Computed values

## CoPtNi3Al5 [P4mm], neutral Co-on-Al antisite (site 5 of 5), 40-atom cell
r2SCAN results
density of states within about 0.4 eV of the Fermi level: 0.443 states/eV per atom
spin polarisation near the Fermi level: -3.28 %
net spin moment of the cell: 4.815 μB
largest spin moment on one atom: 1.993 μB

## ordered Sc$_3$AsTe$_{1.5}$Se$_{0.5}$ [C2/m], neutral Se-on-As antisite (SeAs), 36 atoms per supercell
r²SCAN+SOC results
density of states within about 0.4 eV of the Fermi level: 0.519 states/eV per atom